Simulation summary

r²SCAN+rVV10 gives CaGa2Te4 in I-4 a ΔE_f of -0.75 eV atom⁻¹.

When AsI3 (R-3) is measured, the formation enthalpy is -13.6 kcal/mol (298 K). r²SCAN+D4 gives AsI3 in P63 a ΔE_f of -0.17 eV atom⁻¹.

r2SCAN predicts that AgAsO6Te in P312 has a ΔE_f of -0.99 eV atom⁻¹.

r2SCAN gives Ti2N2S in P-3m1 a ΔE_f of -1.59 eV atom⁻¹.

r2SCAN predicts that BaCe2EuO6 in Pmc21 has a ΔE_f of -3.44 eV atom⁻¹.

r²SCAN+rVV10 gives CaFeSi in P4/nmm a ΔE_f of -0.37 eV atom⁻¹.

HSE06 gives InHf2O5F in Imm2 a ΔE_f of -3.00 eV atom⁻¹.

r²SCAN+rVV10 predicts that Bi3Cs2Na in P63/mmc has a ΔE_f of -0.48 eV atom⁻¹.

PBE gives AlCs2F6Li in P-3m1 a ΔE_f of -3.18 eV atom⁻¹.

PBE0 gives cubic perovskite CsF3Hg a ΔE_f of -2.09 eV atom⁻¹.

r2SCAN predicts that MgNi in P4/mmm has a ΔE_f of -0.09 eV atom⁻¹.

r2SCAN predicts that B2CuPt2 in P63/mmc has a ΔE_f of -0.03 eV atom⁻¹.

r²SCAN+rVV10 predicts that As2K4Rb in R-3m has a ΔE_f of -0.47 eV atom⁻¹.

r²SCAN+D4 predicts that BrCl5OP2 in P-1 has a ΔE_f of -1.01 eV atom⁻¹.

PBE gives Na3Y3I4Br8 in P2/m a ΔE_f of -1.66 eV atom⁻¹.

r²SCAN+rVV10 predicts that Cu2LiSe4Ta in I-42m has a ΔE_f of -0.75 eV atom⁻¹.

PBE gives CdCsP in P4/nmm a ΔE_f of -0.35 eV atom⁻¹.

As measured, Rb2PtCl6 (Fm-3m) has a formation enthalpy of -1245.6 kJ/mol (298 K). r2SCAN predicts that vacancy-ordered double perovskite rubidium hexachloroplatinate has a ΔE_f of -1.49 eV atom⁻¹.

r²SCAN+U predicts that CrF4V in P21/c has a ΔE_f of -2.83 eV atom⁻¹.

r2SCAN predicts that CeLiOsSi2 in P4/nmm has a ΔE_f of -0.65 eV atom⁻¹.

r²SCAN+U gives Li2O9SV2 in Cc a ΔE_f of -2.15 eV atom⁻¹.

PBE gives AlTaO4 in C2 a ΔE_f of -2.88 eV atom⁻¹.

r²SCAN+rVV10 predicts that Ti(SeO3)2 in P21 has a ΔE_f of -1.67 eV atom⁻¹.

HSE06 predicts that In6O12Te in R-3 has a ΔE_f of -1.51 eV atom⁻¹.

r²SCAN+U predicts that FeTcO3 in P-1 has a ΔE_f of -1.63 eV atom⁻¹.

HSEsol predicts that CdAlGeN3 in Cc has a ΔE_f of -0.54 eV atom⁻¹.

r²SCAN+U gives Cr2O4Pd in I41/amd a ΔE_f of -1.69 eV atom⁻¹.

r²SCAN+U+rVV10 gives MnRuBr6 in P312 a ΔE_f of -0.69 eV atom⁻¹.

r²SCAN+rVV10 gives Cl6CuS2 in P-1 a ΔE_f of -0.45 eV atom⁻¹.

PBE gives LuO3Sm in Cm a ΔE_f of -3.42 eV atom⁻¹.

r²SCAN+U predicts that Cr2EuO4 in P2/c has a ΔE_f of -2.62 eV atom⁻¹.

PBE predicts that B4Ti3 in Immm has a ΔE_f of -0.94 eV atom⁻¹.